compound; space group; functional; theoretical band gap including spin-orbit coupling [eV]
Pd4Cu3Sb; Pmma; DFT-HSE06; 0.00
HfSbS; C2/m; DFT-HSE06; 0.00
orthorhombic Mg2 Ni1 Ru1 Sb2; Ibam; DFT-HSE06; 0.00
triclinic F16 H4 Mg1 Sb2; P-1; r2SCAN+rVV10; 6.00
AuBrF; Imma; DFT-HSE06; 0.00
Y6C2TeSe3; C2/m; DFT-r2SCAN; 0.00
tetragonal Pt5 Sb1 Sc1; P4/mmm; DFT-HSE06; 0.00
tetragonal Ce3 O9 Pu2; I-4m2; r2SCAN+U; 0.00
monoclinic Fe1 Nb1 Te5; P21/m; r2SCAN+rVV10; 0.00
Au2AgSn; Pmmn; DFT-r2SCAN; 0.00
orthorhombic Ni1 Pt3; Pmm2; DFT-r2SCAN; 0.00
trigonal C2 In2 Ta1 Ti3; P3m1; DFT-r2SCAN; 0.00
tetragonal La6 N2 Sn3; I4/mmm; DFT-HSE06; 0.00
orthorhombic Cu1 Pd14 Te1; Amm2; DFT-r2SCAN; 0.00
monoclinic C3 Nb4 Sb3 Ti2; C2/c; DFT-r2SCAN; 0.00
AsTeO5; C2/c; DFT-HSE06; 0.00